Computed values

1. FrLiZnPo2 (I-4m2): GGA-PBEsol formation energy -0.66 eV/atom
2. Ba5AgZn4 (P4/mmm): r2SCAN+SOC (remark: doubtful: it includes the strain energy of another functional's geometry) formation energy -0.16 eV/atom
3. HfNbTi2C4 (Cm): SevenNet-0 (machine-learned potential) formation energy -0.85 eV/atom
4. YHOS (P21/m): SevenNet-l3i5 (machine-learned potential) formation energy -2.04 eV/atom
5. Zn3Hg5Se4Te4 (Cm): r2SCAN meta-GGA formation energy -0.36 eV/atom
6. TiTaNb2C3 (R3m): rMS-RPBEl (remark: doubtful: it includes the strain energy of another functional's geometry) formation energy -0.65 eV/atom
7. RuIr2Si2 (P-3m1): vdW-DF-C09 (remark: doubtful: it includes the strain energy of another functional's geometry) formation energy -0.50 eV/atom
8. K2TaNbO6 (I4mm): r2SCAN meta-GGA formation energy -2.89 eV/atom
9. Al5GaP4As2 (Cm): DFT-LDA (remark: doubtful: it includes the strain energy of another functional's geometry) formation energy -0.52 eV/atom
10. ordered Ge0.8Si0.2 (C2/m): r2SCAN meta-GGA formation energy 0.01 eV/atom
11. SrTeO4 (C2/c): DFT-LDA (remark: doubtful: it includes the strain energy of another functional's geometry) formation energy -2.10 eV/atom
12. SrCa2Zn2 (P4/mbm): GGA-PBEsol formation energy -0.14 eV/atom